{"formula": "Au4AlSn5", "sg": "C2/m, no. 12", "xc": "r2SCAN meta-GGA", "interband ε2 (0.5 eV)": 126, "interband ε2 (0.75 eV)": 71, "interband ε2 (1 eV)": 55, "interband ε2 (1.25 eV)": 40, "interband ε2 (1.5 eV)": 31, "interband ε2 (2 eV)": 22}
{"formula": "LiPaIr", "sg": "P4/nmm, no. 129", "xc": "r2SCAN meta-GGA", "interband ε2 (3 eV)": 20, "interband ε2 (5 eV)": 14}
{"formula": "ThV4O12", "sg": "I4_1/acd, no. 142", "xc": "r²SCAN + SOC", "valence spin splitting [meV]": 0.00, "valence spin splitting coefficient α [eV Å]": 0.00, "conduction spin splitting [meV]": 0.00, "conduction spin splitting coefficient α [eV Å]": 0.00}
{"formula": "Sr2Pt4Si3Sb", "sg": "P-4m2, no. 115", "xc": "r2SCAN meta-GGA", "mean Bader basin volume (Sr) [Å³]": 17.1, "mean Bader basin volume (Pt) [Å³]": 24.6, "mean Bader basin volume (Si) [Å³]": 14.2, "mean Bader basin volume (Sb) [Å³]": 20.2}
{"formula": "CaB3O4(OH)3·H2O", "sg": "P21/c", "xc": "r2SCAN meta-GGA", "electron density of states mass [m_e]": 0.57, "effective density of conduction states at 300 K [per cm³]": 1.1e+19, "distance to the next conduction band [eV]": 1.02, "hole mass [m_e]": 9.5, "hole density of states mass [m_e]": 12, "effective density of valence states at 300 K [per cm³]": 1.1e+21}
{"formula": "Mg4PtAu2", "sg": "R-3m, no. 166", "xc": "r2SCAN meta-GGA", "permittivity at 633 nm (ε1)": -12, "permittivity at 633 nm (ε2)": 20}
{"formula": "Ba5Hg", "sg": "C2/m", "xc": "r2SCAN meta-GGA", "states at Fermi level with spin-orbit coupling [per eV per atom]": 0.96}
{"formula": "TaNb2", "sg": "I4/mmm, no. 139", "xc": "r2SCAN meta-GGA", "interband ε2 (3 eV)": 20, "interband ε2 (5 eV)": 24}
{"formula": "Ni4IrPt3", "sg": "C2/m", "xc": "r2SCAN meta-GGA", "remark": "metallic, and in good metals electrons carry most of the heat", "bulk over shear modulus": 2.29, "longitudinal sound speed [km/s]": 4.87, "transverse sound speed [km/s]": 2.56, "mean sound speed [km/s]": 2.86, "Debye temperature [K]": 363, "minimum lattice thermal conductivity [W/(m K)]": 1.0}
{"formula": "Ce2SiO4Se", "sg": "Pbcm", "xc": "r²SCAN+U", "mean Bader basin volume (Ce) [Å³]": 18.1, "mean Bader basin volume (Si) [Å³]": 2.8, "mean Bader basin volume (O) [Å³]": 13.8, "mean Bader basin volume (Se) [Å³]": 32.7}
{"formula": "Li4HoEr3S8", "sg": "R-3m", "xc": "r2SCAN meta-GGA", "hole mass (in the ab plane) [m_e]": 2.1, "hole mass (along c) [m_e]": 0.45}
{"formula": "Rb5Pu2F12", "sg": "C2/m, no. 12", "xc": "r²SCAN+U", "sizes of spin moments (with spin-orbit coupling, Pu) [μB]": 3.84, "net spin moment (with spin-orbit coupling) [μB per formula unit]": 8.71}
{"formula": "Ba2Pt6CuSi", "sg": "R-3m, no. 166", "xc": "r2SCAN meta-GGA", "electrons per atom (filled shells, Ba 5p)": 6.0, "band centre from the Fermi level (filled shells, Ba 5p) [eV]": -13.22, "electrons per atom (filled shells, Pt 5d)": 9.2, "band centre from the Fermi level (filled shells, Pt 5d) [eV]": -2.91, "electrons per atom (filled shells, Cu 3d)": 9.7, "band centre from the Fermi level (filled shells, Cu 3d) [eV]": -2.99}
{"formula": "C4H8Cl2NpO3", "sg": "C2/c", "xc": "r²SCAN+rVV10", "mean Bader charge (Np) [e]": 2.77, "mean Bader charge (H) [e]": 0.05, "mean Bader charge (C) [e]": 0.20, "mean Bader charge (O) [e]": -0.92, "mean Bader charge (Cl) [e]": -0.61}
{"formula": "RbMn(NO2)3", "sg": "R3, no. 146", "xc": "r²SCAN+U", "theoretical band gap [eV]": 2.51}
{"formula": "LaAuAs", "sg": "Cm, no. 8", "xc": "HSE06 hybrid DFT", "theoretical band gap [eV]": 0.00}